Computed values

r2SCAN gives orthorhombic IrNi2 in Immm an atomic volume of 12.0 Å^3/atom. r2SCAN predicts that Ca6PtAu5 in Cmmm has a plasma frequency ω_p of 6.14 eV, a √⟨v_F²⟩ of 7.29 ×10⁵ m/s, an interconnect figure of merit ρλ of 10.3 ×10⁻¹⁶ Ω m², a minimum plasma frequency of 6.10 eV, a plasma frequency along the direction where it is highest of 6.17 eV and a resistivity scaling figure of merit ρλ for the best axis of 10.3 ×10⁻¹⁶ Ω m². r2SCAN predicts that tetragonal AuIn3Mg12 in P4/mmm has an E_f of -0.16 eV atom⁻¹. r2SCAN gives orthorhombic Al2Ca3Si3 in Cmcm an E_f of -0.40 eV atom⁻¹. r2SCAN predicts that Hf2Pt9Ag in P4/mmm (remark: metallic, and in good metals electrons carry most of the heat) has a Pugh's ductility index (B/G) of 2.72, a P-wave velocity V_P of 4.25 km s⁻¹, a sound velocity v_T (shear mode) of 2.11 km s⁻¹, a mean acoustic wave velocity of 2.37 km s⁻¹, a Θ_D of 281 K and a theoretical minimum κ_L of 0.74 W/(m·K). r2SCAN predicts that tetragonal Ca2Cu3Ga4Ni in P-4m2 has a plasma frequency ω_p of 5.67 eV, a √⟨v_F²⟩ of 6.87 ×10⁵ m/s, an interconnect figure of merit ρλ of 11.1 ×10⁻¹⁶ Ω m², a minimum plasma frequency of 4.16 eV, a plasma frequency along the direction where it is highest of 6.29 eV and a resistivity scaling figure of merit ρλ for the best axis of 8.86 ×10⁻¹⁶ Ω m². r2SCAN gives orthorhombic Ge4HfY in Amm2 an E_f of -0.58 eV atom⁻¹. r2SCAN+rVV10 predicts that monoclinic Mn2PtSe6 in C2/m has a C11 of 46.0 GPa, a C12 of 21.5 GPa, a C13 of 36.5 GPa, a C22 of 118 GPa, a C23 of 22.6 GPa and a C33 of 58.2 GPa. r2SCAN gives PtAgSn2 in P-3m1 an Im ε_inter at ħω = 3 eV of 7.2 and an Im ε_inter at ħω = 5 eV of 4.8. r2SCAN+rVV10 predicts that monoclinic AuRbSSe2U in C2/m has an E_f of -1.27 eV atom⁻¹. r2SCAN gives orthorhombic BaNb2O6 in Pbam a mean net atomic charge of Ba from Bader analysis of 1.67 e, a mean net atomic charge of Nb from Bader analysis of 2.86 e and a mean net atomic charge of O from Bader analysis of -1.23 e. r2SCAN predicts that monoclinic Ge5Pt2 in C2/c has a real part of the dielectric constant at a wavelength of 633 nm of 6.5 and an imaginary part of the dielectric constant at a wavelength of 633 nm of 33. r2SCAN gives Nb2Pd9Cu in P4/mmm (remark: metallic, and in good metals electrons carry most of the heat) a Pugh's ductility index (B/G) of 2.35, a P-wave velocity V_P of 5.25 km s⁻¹, a sound velocity v_T (shear mode) of 2.73 km s⁻¹, a mean acoustic wave velocity of 3.06 km s⁻¹, a Θ_D of 370 K and a theoretical minimum κ_L of 0.98 W/(m·K). r2SCAN+rVV10 predicts that Sn3Se3S in Cmcm has a real part of the dielectric constant at a wavelength of 633 nm of 12 and an imaginary part of the dielectric constant at a wavelength of 633 nm of 12. r2SCAN+rVV10 shifted to the HSE06 gap predicts that monoclinic Bi2K3S6Tl in C2/m has a RI (long-wavelength limit) of 2.67, an optical permittivity ε_opt of 7.12, a refractive index at a wavelength of 589 nm of 3.08, a long-wavelength refractive-index anisotropy of 0.237, a birefringence value (Δn) at λ = 589 nm of 0.488 and an absorption threshold for vertical transitions at α = 1 μm⁻¹ of 2.17 eV. HSE06 predicts that monoclinic C2H9BKN in P2_1/c has a calculated band-gap energy of 5.02 eV.